When Br4 Ca1 Cl2 Li2 Mg1 (No. 1) (uniaxial strain ∥ [010]: +1%) is calculated with r2SCAN, the strain energy per atom is 0.278 meV per atom and the longitudinal stress in uniaxial tension (+) or compression (−) is 0.361 GPa.
We ran r2SCAN on Pb4 Se2 Sn1 Te3 (No. 160) (-4.5% equibiaxial strain in (0001)) and found that its strain energy per atom is 29.95 meV per atom and its average in-plane stress (tensile positive) is -3.238 GPa.
We ran r2SCAN on Ag1 Cu1 In2 Se4 (No. 82) ([001]–[100] shear strain: +4.5%) and found that its strain energy per atom is 4.168 meV per atom and its τ_shear is 1.134 GPa.
We ran PBEsol on wurtzite zinc(II) sulfide (No. 186) (uniaxial strain ∥ [11-20]: -0.8%) and found that its strain energy per atom is 0.401 meV per atom and its longitudinal stress in uniaxial tension (+) or compression (−) is -0.755 GPa.
When Al4 As1 P1 Sb2 (No. 160) ([1-100]–[11-20] shear strain: +3.6%) is calculated with SOGGA11, the strain energy per atom is 2.816 meV per atom and the τ_shear is 0.917 GPa.
When Ga1 In1 Se1 Te1 (No. 156) (-0.5% equibiaxial strain in (0001)) is calculated with rVV10, the strain energy per atom is 0.354 meV per atom and the average in-plane stress (tensile positive) is -0.367 GPa.
When Au1 C2 Rb1 (No. 123) (uniaxial strain ∥ [001]: -4.5%) is calculated with PBEsol, the strain energy per atom is 77.50 meV per atom and the longitudinal stress in uniaxial tension (+) or compression (−) is -23.27 GPa.
We ran SevenNet-l3i5 (machine-learned potential) on Rb2KTeH (P4/mmm) (+3% uniaxial strain along [100]) and found that its strain energy per atom is 2.377 meV per atom and its longitudinal stress in uniaxial tension (+) or compression (−) is 0.709 GPa.
When corundum-type indium sulphide (-3% equibiaxial strain in (11-20)) is calculated with PBEsol, the strain energy per atom is 14.32 meV per atom and the average in-plane stress (tensile positive) is -3.572 GPa.
We ran rigid-ion Morse (force field) on Mg3 O4 Zn1 (No. 47) (-3% strain along [010], no Poisson relaxation) and found that its strain energy per atom is 9.128 meV per atom and its longitudinal stress in uniaxial tension (+) or compression (−) is -11.12 GPa.
We ran GFN1-xTB (tight binding) on cubic BAs (F-43m) (+2% biaxial strain in the (110) plane) and found that its strain energy per atom is 11.99 meV per atom and its average in-plane stress (tensile positive) is 7.098 GPa.
We ran r2SCAN on Ba3Au2Zn2As4 (P-3m1) (+1.5% uniaxial strain along [1-100]) and found that its strain energy per atom is 1.456 meV per atom and its longitudinal stress in uniaxial tension (+) or compression (−) is 1.270 GPa.
When cuprite (dicopper oxide) ([110]–[001] shear strain: +1.5%) is calculated with PET-OMat-S+D3(BJ) (machine-learned potential), the strain energy per atom is 0.037 meV per atom and the τ_shear is 0.065 GPa.
When As4 Cd1 Mg1 Si2 (No. 82) (uniaxial strain ∥ [110]: +2.4%) is calculated with r2SCAN, the strain energy per atom is 3.307 meV per atom and the longitudinal stress in uniaxial tension (+) or compression (−) is 1.841 GPa.
When Co3Si (Pm-3m) (+0.75% biaxial strain in the (111) plane) is calculated with SevenNet-l3i5 (machine-learned potential), the strain energy per atom is 1.379 meV per atom and the average in-plane stress (tensile positive) is 2.748 GPa.
We ran PBEsol on O8 Ti1 Zr3 (No. 215) (-0.8% equibiaxial strain in (001)) and found that its strain energy per atom is 1.895 meV per atom and its average in-plane stress (tensile positive) is -3.582 GPa.